Formula, Space group, Method, Result
GaAl2N3, "Cm, No. 8", r²SCAN, average on-site IFC (Ga) 319 N/m; average on-site IFC (Al) 343 N/m; average on-site IFC (N) 334 N/m
Ca3SF3, R-3, r²SCAN, average on-site IFC (Ca) 104 N/m; average on-site IFC (S) 109 N/m; average on-site IFC (F) 73 N/m
Sr2As, "I4/mmm, No. 139", r²SCAN+rVV10, average on-site IFC (Sr) 56 N/m; average on-site IFC (As) 57 N/m
beta-lithium iron phosphate, -, r²SCAN+U, average on-site IFC (Li) 61 N/m; average on-site IFC (Fe) 161 N/m; average on-site IFC (P) 1005 N/m; average on-site IFC (O) 331 N/m
Ba3HfSn2O9, P-3m1, r²SCAN, average on-site IFC (Ba) 108 N/m; average on-site IFC (Hf) 373 N/m; average on-site IFC (Sn) 411 N/m; average on-site IFC (O) 172 N/m
Ge2Sb2Se5, "P-3m1, No. 164", r²SCAN+rVV10, average on-site IFC (Ge) 81 N/m; average on-site IFC (Sb) 79 N/m; average on-site IFC (Se) 74 N/m
ordered Ba0.5Ca0.5CO3, "P321, No. 150", r²SCAN, average on-site IFC (Ba) 110 N/m; average on-site IFC (Ca) 106 N/m; average on-site IFC (C) 892 N/m; average on-site IFC (O) 377 N/m
Zr4N, "Cmce, No. 64", r²SCAN, average on-site IFC (Zr) 162 N/m; average on-site IFC (N) 195 N/m
Ti2Si, "P-62m, No. 189", r²SCAN, average on-site IFC (Ti) 175 N/m; average on-site IFC (Si) 184 N/m
černýite (copper cadmium tin sulfide), -, r²SCAN, average on-site IFC (Cu) 55 N/m; average on-site IFC (Cd) 93 N/m; average on-site IFC (Sn) 206 N/m; average on-site IFC (S) 137 N/m
B2 RhZn, -, r²SCAN, average on-site IFC (Rh) 155 N/m; average on-site IFC (Zn) 145 N/m
K4Na2TeO6, "P2_1/c, No. 14", r²SCAN, average on-site IFC (K) 54 N/m; average on-site IFC (Na) 72 N/m; average on-site IFC (Te) 668 N/m; average on-site IFC (O) 164 N/m
Ti2Ni2AlSb, I-42d, r²SCAN, average on-site IFC (Ti) 165 N/m; average on-site IFC (Ni) 169 N/m; average on-site IFC (Al) 147 N/m; average on-site IFC (Sb) 204 N/m
Sr2CuZn2P3, "P6_3/mmc, No. 194", r²SCAN, average on-site IFC (Sr) 85 N/m; average on-site IFC (Cu) 84 N/m; average on-site IFC (Zn) 79 N/m; average on-site IFC (P) 125 N/m
MnPt3Se8, "R-3m, No. 166", r²SCAN+rVV10, average on-site IFC (Mn) 169 N/m; average on-site IFC (Pt) 293 N/m; average on-site IFC (Se) 142 N/m
Cd2OS, "I-42d, No. 122", r²SCAN, average on-site IFC (Cd) 116 N/m; average on-site IFC (O) 149 N/m; average on-site IFC (S) 125 N/m
Ta2VF12, "P-1, No. 2", r²SCAN+U+rVV10, average on-site IFC (Ta) 746 N/m; average on-site IFC (V) 255 N/m; average on-site IFC (F) 169 N/m
TlF (thallium fluoride), "Pbcm, No. 57", r²SCAN+rVV10, average on-site IFC (Tl) 57 N/m; average on-site IFC (F) 40 N/m
Sr3B2S6, "C2/c, No. 15", r²SCAN, average on-site IFC (Sr) 69 N/m; average on-site IFC (B) 294 N/m; average on-site IFC (S) 155 N/m
Cs2CuNbSe4, "Fddd, No. 70", r²SCAN+rVV10, average on-site IFC (Cs) 27 N/m; average on-site IFC (Cu) 78 N/m; average on-site IFC (Nb) 359 N/m; average on-site IFC (Se) 119 N/m
In2Sn3S7, "P2_1/m, No. 11", r²SCAN, average on-site IFC (In) 120 N/m; average on-site IFC (Sn) 86 N/m; average on-site IFC (S) 98 N/m
CaCoP2O7, "P-1, No. 2", r²SCAN+U, average on-site IFC (Ca) 117 N/m; average on-site IFC (Co) 142 N/m; average on-site IFC (P) 1027 N/m; average on-site IFC (O) 360 N/m
Rb2LiLa(BO3)2, "P2_1/c, No. 14", r²SCAN, average on-site IFC (Rb) 41 N/m; average on-site IFC (Li) 99 N/m; average on-site IFC (La) 212 N/m; average on-site IFC (B) 620 N/m; average on-site IFC (O) 287 N/m
Ti(AsO4)F, "C2/c, No. 15", r²SCAN, average on-site IFC (Ti) 368 N/m; average on-site IFC (As) 763 N/m; average on-site IFC (O) 279 N/m; average on-site IFC (F) 126 N/m
BaLa2ZnS5, "I4/mcm, No. 140", r²SCAN, average on-site IFC (Ba) 45 N/m; average on-site IFC (La) 114 N/m; average on-site IFC (Zn) 121 N/m; average on-site IFC (S) 96 N/m
GdV(PO4)2, "C2, No. 5", r²SCAN+U, average on-site IFC (Gd) 181 N/m; average on-site IFC (V) 337 N/m; average on-site IFC (P) 998 N/m; average on-site IFC (O) 344 N/m
YbZn2P2, "P-3m1, No. 164", r²SCAN, average on-site IFC (Yb) 89 N/m; average on-site IFC (Zn) 84 N/m; average on-site IFC (P) 141 N/m
K2YF5 (potassium yttrium pentafluoride), "Pnma, No. 62", r²SCAN, average on-site IFC (K) 49 N/m; average on-site IFC (Y) 289 N/m; average on-site IFC (F) 84 N/m
Ag2CdSiTe3Se, "Cm, No. 8", r²SCAN+rVV10, average on-site IFC (Ag) 55 N/m; average on-site IFC (Cd) 67 N/m; average on-site IFC (Si) 183 N/m; average on-site IFC (Te) 118 N/m; average on-site IFC (Se) 124 N/m
NaSr3TaO6, "R-3c, No. 167", r²SCAN, average on-site IFC (Na) 78 N/m; average on-site IFC (Sr) 122 N/m; average on-site IFC (Ta) 494 N/m; average on-site IFC (O) 162 N/m
ScNbO4, Pnc2, r²SCAN, average on-site IFC (Sc) 226 N/m; average on-site IFC (Nb) 509 N/m; average on-site IFC (O) 215 N/m
LaRh3B2, "P6/mmm, No. 191", r²SCAN, average on-site IFC (La) 100 N/m; average on-site IFC (Rh) 172 N/m; average on-site IFC (B) 119 N/m